When melt-quenched amorphous zirconium titanium oxide (Zr$_{0.64}$Ti$_{0.36}$O$_2$) is calculated with r²SCAN+rVV10 (remark: a learned potential made the glass), the constant-volume specific heat (harmonic approximation, 500 K) is 0.618 kJ/(kg K) and the constant-volume specific heat (harmonic approximation, 600 K) is 0.639 kJ/(kg K). We ran r²SCAN+rVV10 on amorphous La32Nb28Zr28Bi12 oxide (remark: a learned potential made the glass) and found that its constant-volume specific heat (harmonic approximation, 500 K) is 0.435 kJ/(kg K) and its constant-volume specific heat (harmonic approximation, 600 K) is 0.447 kJ/(kg K). When amorphous Ge29Se46S25 is calculated with r²SCAN+rVV10 (remark: a learned potential made the glass), the constant-volume specific heat (harmonic approximation, 100 K) is 0.230 kJ/(kg K), the constant-volume specific heat (harmonic approximation, 150 K) is 0.287 kJ/(kg K), the constant-volume specific heat (harmonic approximation, 200 K) is 0.320 kJ/(kg K), the constant-volume specific heat (harmonic approximation, 250 K) is 0.339 kJ/(kg K), the constant-volume specific heat (harmonic approximation, 300 K) is 0.350 kJ/(kg K) and the constant-volume specific heat (harmonic approximation, 400 K) is 0.363 kJ/(kg K). We ran r²SCAN+rVV10 on melt-quenched amorphous tantalum hafnium oxide (Hf/(Ta+Hf) = 0.26) (remark: a learned potential made the glass) and found that its constant-volume specific heat (harmonic approximation, 500 K) is 0.339 kJ/(kg K) and its constant-volume specific heat (harmonic approximation, 600 K) is 0.352 kJ/(kg K). We ran r²SCAN+rVV10 on melt-quenched amorphous C:H (27 at.% H, 2.692 g/cm3) (remark: a learned potential made the glass; the glass is under strong stress) and found that its constant-volume specific heat (harmonic approximation, 100 K) is 0.0751 kJ/(kg K), its constant-volume specific heat (harmonic approximation, 150 K) is 0.196 kJ/(kg K), its constant-volume specific heat (harmonic approximation, 200 K) is 0.354 kJ/(kg K), its constant-volume specific heat (harmonic approximation, 250 K) is 0.533 kJ/(kg K), its constant-volume specific heat (harmonic approximation, 300 K) is 0.720 kJ/(kg K) and its constant-volume specific heat (harmonic approximation, 400 K) is 1.08 kJ/(kg K). When melt-quenched amorphous Si-Zr-O (cation ratio Si:Zr = 92:8) is calculated with r²SCAN+rVV10 (remark: a learned potential made the glass), the constant-volume specific heat (harmonic approximation, 100 K) is 0.252 kJ/(kg K), the constant-volume specific heat (harmonic approximation, 150 K) is 0.391 kJ/(kg K), the constant-volume specific heat (harmonic approximation, 200 K) is 0.509 kJ/(kg K), the constant-volume specific heat (harmonic approximation, 250 K) is 0.607 kJ/(kg K), the constant-volume specific heat (harmonic approximation, 300 K) is 0.690 kJ/(kg K) and the constant-volume specific heat (harmonic approximation, 400 K) is 0.818 kJ/(kg K). We ran r²SCAN+rVV10 on amorphous N36B35Si29 at 2.561 g/cm³ (remark: a learned potential made the glass) and found that its constant-volume specific heat (harmonic approximation, 500 K) is 1.09 kJ/(kg K) and its constant-volume specific heat (harmonic approximation, 600 K) is 1.18 kJ/(kg K). We ran r²SCAN+rVV10 on melt-quenched amorphous tantalum tungsten oxide (Ta$_{0.84}$W$_{0.16}$O$_{2.58}$) (remark: a learned potential made the glass) and found that its constant-volume specific heat (harmonic approximation, 100 K) is 0.131 kJ/(kg K), its constant-volume specific heat (harmonic approximation, 150 K) is 0.190 kJ/(kg K), its constant-volume specific heat (harmonic approximation, 200 K) is 0.235 kJ/(kg K), its constant-volume specific heat (harmonic approximation, 250 K) is 0.269 kJ/(kg K), its constant-volume specific heat (harmonic approximation, 300 K) is 0.295 kJ/(kg K) and its constant-volume specific heat (harmonic approximation, 400 K) is 0.330 kJ/(kg K). We ran r²SCAN+rVV10 on melt-quenched amorphous Ge$_2$Te$_3$Se$_5$ (remark: a learned potential made the glass) and found that its constant-volume specific heat (harmonic approximation, 100 K) is 0.196 kJ/(kg K), its constant-volume specific heat (harmonic approximation, 150 K) is 0.229 kJ/(kg K), its constant-volume specific heat (harmonic approximation, 200 K) is 0.244 kJ/(kg K), its constant-volume specific heat (harmonic approximation, 250 K) is 0.253 kJ/(kg K), its constant-volume specific heat (harmonic approximation, 300 K) is 0.258 kJ/(kg K) and its constant-volume specific heat (harmonic approximation, 400 K) is 0.263 kJ/(kg K). We ran r²SCAN+rVV10 on melt-quenched amorphous aluminum lanthanum oxide (Al$_{0.72}$La$_{0.28}$O$_{1.5}$) (remark: a learned potential made the glass) and found that its constant-volume specific heat (harmonic approximation, 100 K) is 0.196 kJ/(kg K), its constant-volume specific heat (harmonic approximation, 150 K) is 0.306 kJ/(kg K), its constant-volume specific heat (harmonic approximation, 200 K) is 0.399 kJ/(kg K), its constant-volume specific heat (harmonic approximation, 250 K) is 0.472 kJ/(kg K), its constant-volume specific heat (harmonic approximation, 300 K) is 0.529 kJ/(kg K) and its constant-volume specific heat (harmonic approximation, 400 K) is 0.606 kJ/(kg K). We ran r²SCAN+rVV10 on melt-quenched amorphous gallium tin zinc oxide (Sn/(Ga+Sn+Zn) = 0.39, Zn/(Ga+Sn+Zn) = 0.22) (remark: a learned potential made the glass) and found that its constant-volume specific heat (harmonic approximation, 100 K) is 0.183 kJ/(kg K), its constant-volume specific heat (harmonic approximation, 150 K) is 0.271 kJ/(kg K), its constant-volume specific heat (harmonic approximation, 200 K) is 0.341 kJ/(kg K), its constant-volume specific heat (harmonic approximation, 250 K) is 0.393 kJ/(kg K), its constant-volume specific heat (harmonic approximation, 300 K) is 0.431 kJ/(kg K) and its constant-volume specific heat (harmonic approximation, 400 K) is 0.480 kJ/(kg K). When amorphous In92W8 oxide is calculated with r²SCAN+rVV10 (remark: a learned potential made the glass), the constant-volume specific heat (harmonic approximation, 100 K) is 0.162 kJ/(kg K), the constant-volume specific heat (harmonic approximation, 150 K) is 0.233 kJ/(kg K), the constant-volume specific heat (harmonic approximation, 200 K) is 0.286 kJ/(kg K), the constant-volume specific heat (harmonic approximation, 250 K) is 0.325 kJ/(kg K), the constant-volume specific heat (harmonic approximation, 300 K) is 0.352 kJ/(kg K) and the constant-volume specific heat (harmonic approximation, 400 K) is 0.387 kJ/(kg K). When amorphous Al50Si50 oxynitride with 35% N is calculated with r²SCAN+rVV10 (remark: a learned potential made the glass), the constant-volume specific heat (harmonic approximation, 500 K) is 0.986 kJ/(kg K) and the constant-volume specific heat (harmonic approximation, 600 K) is 1.05 kJ/(kg K). When a-Fe-B-Co (35 at.% B and 25 at.% Co, balance Fe) is calculated with r²SCAN (remark: a learned potential made the glass), the constant-volume specific heat (harmonic approximation, 100 K) is 0.220 kJ/(kg K), the constant-volume specific heat (harmonic approximation, 150 K) is 0.330 kJ/(kg K), the constant-volume specific heat (harmonic approximation, 200 K) is 0.405 kJ/(kg K), the constant-volume specific heat (harmonic approximation, 250 K) is 0.456 kJ/(kg K), the constant-volume specific heat (harmonic approximation, 300 K) is 0.491 kJ/(kg K) and the constant-volume specific heat (harmonic approximation, 400 K) is 0.535 kJ/(kg K). We ran r²SCAN+rVV10 on melt-quenched amorphous IGZO (In:Ga:Zn = 48:28:24) (remark: a learned potential made the glass) and found that its constant-volume specific heat (harmonic approximation, 100 K) is 0.188 kJ/(kg K), its constant-volume specific heat (harmonic approximation, 150 K) is 0.271 kJ/(kg K), its constant-volume specific heat (harmonic approximation, 200 K) is 0.334 kJ/(kg K), its constant-volume specific heat (harmonic approximation, 250 K) is 0.380 kJ/(kg K), its constant-volume specific heat (harmonic approximation, 300 K) is 0.414 kJ/(kg K) and its constant-volume specific heat (harmonic approximation, 400 K) is 0.455 kJ/(kg K). When a-Mo-Ti-Y (16 at.% Ti and 12 at.% Y, balance Mo) is calculated with r²SCAN (remark: a learned potential made the glass; some cells are partly ordered), the constant-volume specific heat (harmonic approximation, 100 K) is 0.187 kJ/(kg K), the constant-volume specific heat (harmonic approximation, 150 K) is 0.232 kJ/(kg K), the constant-volume specific heat (harmonic approximation, 200 K) is 0.253 kJ/(kg K), the constant-volume specific heat (harmonic approximation, 250 K) is 0.264 kJ/(kg K), the constant-volume specific heat (harmonic approximation, 300 K) is 0.270 kJ/(kg K) and the constant-volume specific heat (harmonic approximation, 400 K) is 0.277 kJ/(kg K). When melt-quenched amorphous Ge-Se-Te-As (24 at.% Se, 24 at.% Te and 8 at.% As, balance Ge) is calculated with r²SCAN+rVV10 (remark: a learned potential made the glass), the constant-volume specific heat (harmonic approximation, 500 K) is 0.280 kJ/(kg K) and the constant-volume specific heat (harmonic approximation, 600 K) is 0.282 kJ/(kg K). When melt-quenched amorphous Se-Ge-Sb (13 at.% Ge and 5 at.% Sb, balance Se) is calculated with r²SCAN+rVV10 (remark: a learned potential made the glass), the constant-volume specific heat (harmonic approximation, 100 K) is 0.219 kJ/(kg K), the constant-volume specific heat (harmonic approximation, 150 K) is 0.259 kJ/(kg K), the constant-volume specific heat (harmonic approximation, 200 K) is 0.279 kJ/(kg K), the constant-volume specific heat (harmonic approximation, 250 K) is 0.289 kJ/(kg K), the constant-volume specific heat (harmonic approximation, 300 K) is 0.295 kJ/(kg K) and the constant-volume specific heat (harmonic approximation, 400 K) is 0.302 kJ/(kg K). When melt-quenched amorphous Te-Ge-Se-S (32 at.% Ge, 13 at.% Se and 5 at.% S, balance Te) is calculated with r²SCAN+rVV10 (remark: a learned potential made the glass), the constant-volume specific heat (harmonic approximation, 100 K) is 0.188 kJ/(kg K), the constant-volume specific heat (harmonic approximation, 150 K) is 0.217 kJ/(kg K), the constant-volume specific heat (harmonic approximation, 200 K) is 0.230 kJ/(kg K), the constant-volume specific heat (harmonic approximation, 250 K) is 0.238 kJ/(kg K), the constant-volume specific heat (harmonic approximation, 300 K) is 0.242 kJ/(kg K) and the constant-volume specific heat (harmonic approximation, 400 K) is 0.246 kJ/(kg K). When melt-quenched amorphous zirconium barium oxide (Ba/(Zr+Ba) = 0.44) is calculated with r²SCAN+rVV10 (remark: a learned potential made the glass), the constant-volume specific heat (harmonic approximation, 100 K) is 0.185 kJ/(kg K), the constant-volume specific heat (harmonic approximation, 150 K) is 0.260 kJ/(kg K), the constant-volume specific heat (harmonic approximation, 200 K) is 0.315 kJ/(kg K), the constant-volume specific heat (harmonic approximation, 250 K) is 0.353 kJ/(kg K), the constant-volume specific heat (harmonic approximation, 300 K) is 0.380 kJ/(kg K) and the constant-volume specific heat (harmonic approximation, 400 K) is 0.412 kJ/(kg K). We ran r²SCAN+rVV10 on melt-quenched amorphous B$_{0.391}$C$_{0.333}$N$_{0.275}$:H (31 at.% H, 2.721 g/cm3) (remark: a learned potential made the glass; the glass is under strong stress) and found that its constant-volume specific heat (harmonic approximation, 500 K) is 1.53 kJ/(kg K) and its constant-volume specific heat (harmonic approximation, 600 K) is 1.76 kJ/(kg K). We ran r²SCAN+rVV10 on amorphous Mg50Si50 oxide (remark: a learned potential made the glass) and found that its constant-volume specific heat (harmonic approximation, 500 K) is 1.02 kJ/(kg K) and its constant-volume specific heat (harmonic approximation, 600 K) is 1.08 kJ/(kg K). We ran r²SCAN+rVV10 on 88.3TiO2–7.3La2O3–4.5Nb2O5 glass (mol%) (remark: a learned potential made the glass) and found that its constant-volume specific heat (harmonic approximation, 100 K) is 0.217 kJ/(kg K), its constant-volume specific heat (harmonic approximation, 150 K) is 0.345 kJ/(kg K), its constant-volume specific heat (harmonic approximation, 200 K) is 0.447 kJ/(kg K), its constant-volume specific heat (harmonic approximation, 250 K) is 0.523 kJ/(kg K), its constant-volume specific heat (harmonic approximation, 300 K) is 0.579 kJ/(kg K) and its constant-volume specific heat (harmonic approximation, 400 K) is 0.651 kJ/(kg K). When amorphous Co68Nb18Hf14 is calculated with r²SCAN (remark: a learned potential made the glass; some cells are partly ordered), the constant-volume specific heat (harmonic approximation, 100 K) is 0.190 kJ/(kg K), the constant-volume specific heat (harmonic approximation, 150 K) is 0.242 kJ/(kg K), the constant-volume specific heat (harmonic approximation, 200 K) is 0.266 kJ/(kg K), the constant-volume specific heat (harmonic approximation, 250 K) is 0.279 kJ/(kg K), the constant-volume specific heat (harmonic approximation, 300 K) is 0.286 kJ/(kg K) and the constant-volume specific heat (harmonic approximation, 400 K) is 0.294 kJ/(kg K). We ran r²SCAN+rVV10 on melt-quenched amorphous aluminum germanium boron oxide (Al$_{0.77}$Ge$_{0.13}$B$_{0.1}$O$_{1.565}$) (remark: a learned potential made the glass) and found that its constant-volume specific heat (harmonic approximation, 100 K) is 0.211 kJ/(kg K), its constant-volume specific heat (harmonic approximation, 150 K) is 0.371 kJ/(kg K), its constant-volume specific heat (harmonic approximation, 200 K) is 0.512 kJ/(kg K), its constant-volume specific heat (harmonic approximation, 250 K) is 0.628 kJ/(kg K), its constant-volume specific heat (harmonic approximation, 300 K) is 0.722 kJ/(kg K) and its constant-volume specific heat (harmonic approximation, 400 K) is 0.853 kJ/(kg K). We ran r²SCAN+rVV10 on melt-quenched amorphous Se-Sb-Ga (17 at.% Sb and 7 at.% Ga, balance Se) (remark: a learned potential made the glass) and found that its constant-volume specific heat (harmonic approximation, 100 K) is 0.215 kJ/(kg K), its constant-volume specific heat (harmonic approximation, 150 K) is 0.250 kJ/(kg K), its constant-volume specific heat (harmonic approximation, 200 K) is 0.266 kJ/(kg K), its constant-volume specific heat (harmonic approximation, 250 K) is 0.275 kJ/(kg K), its constant-volume specific heat (harmonic approximation, 300 K) is 0.279 kJ/(kg K) and its constant-volume specific heat (harmonic approximation, 400 K) is 0.285 kJ/(kg K). We ran r²SCAN on a-Fe-Zr-P (20 at.% Zr and 12 at.% P, balance Fe) (remark: a learned potential made the glass) and found that its constant-volume specific heat (harmonic approximation, 100 K) is 0.233 kJ/(kg K), its constant-volume specific heat (harmonic approximation, 150 K) is 0.310 kJ/(kg K), its constant-volume specific heat (harmonic approximation, 200 K) is 0.349 kJ/(kg K), its constant-volume specific heat (harmonic approximation, 250 K) is 0.370 kJ/(kg K), its constant-volume specific heat (harmonic approximation, 300 K) is 0.383 kJ/(kg K) and its constant-volume specific heat (harmonic approximation, 400 K) is 0.397 kJ/(kg K). When melt-quenched amorphous hafnium yttrium aluminum titanium oxide (Y/(Hf+Y+Al+Ti) = 0.24, Al/(Hf+Y+Al+Ti) = 0.11, Ti/(Hf+Y+Al+Ti) = 0.11) is calculated with r²SCAN+rVV10 (remark: a learned potential made the glass), the constant-volume specific heat (harmonic approximation, 100 K) is 0.138 kJ/(kg K), the constant-volume specific heat (harmonic approximation, 150 K) is 0.211 kJ/(kg K), the constant-volume specific heat (harmonic approximation, 200 K) is 0.268 kJ/(kg K), the constant-volume specific heat (harmonic approximation, 250 K) is 0.311 kJ/(kg K), the constant-volume specific heat (harmonic approximation, 300 K) is 0.342 kJ/(kg K) and the constant-volume specific heat (harmonic approximation, 400 K) is 0.382 kJ/(kg K). We ran r²SCAN+rVV10 on amorphous As19Se81 (remark: a learned potential made the glass) and found that its constant-volume specific heat (harmonic approximation, 100 K) is 0.229 kJ/(kg K), its constant-volume specific heat (harmonic approximation, 150 K) is 0.268 kJ/(kg K), its constant-volume specific heat (harmonic approximation, 200 K) is 0.288 kJ/(kg K), its constant-volume specific heat (harmonic approximation, 250 K) is 0.298 kJ/(kg K), its constant-volume specific heat (harmonic approximation, 300 K) is 0.304 kJ/(kg K) and its constant-volume specific heat (harmonic approximation, 400 K) is 0.310 kJ/(kg K). We ran r²SCAN+rVV10 on amorphous Si88Zr12 oxynitride with 46% N (remark: a learned potential made the glass) and found that its constant-volume specific heat (harmonic approximation, 500 K) is 0.858 kJ/(kg K) and its constant-volume specific heat (harmonic approximation, 600 K) is 0.916 kJ/(kg K). When amorphous Zr39Te61 oxide is calculated with r²SCAN+rVV10 (remark: a learned potential made the glass), the constant-volume specific heat (harmonic approximation, 100 K) is 0.183 kJ/(kg K), the constant-volume specific heat (harmonic approximation, 150 K) is 0.262 kJ/(kg K), the constant-volume specific heat (harmonic approximation, 200 K) is 0.321 kJ/(kg K), the constant-volume specific heat (harmonic approximation, 250 K) is 0.365 kJ/(kg K), the constant-volume specific heat (harmonic approximation, 300 K) is 0.397 kJ/(kg K) and the constant-volume specific heat (harmonic approximation, 400 K) is 0.439 kJ/(kg K). When melt-quenched amorphous SiBON (21.8 at.% Si, 19.3 at.% B, 31.8 at.% O and 27.1 at.% N) is calculated with r²SCAN+rVV10 (remark: a learned potential made the glass), the constant-volume specific heat (harmonic approximation, 500 K) is 1.07 kJ/(kg K) and the constant-volume specific heat (harmonic approximation, 600 K) is 1.16 kJ/(kg K).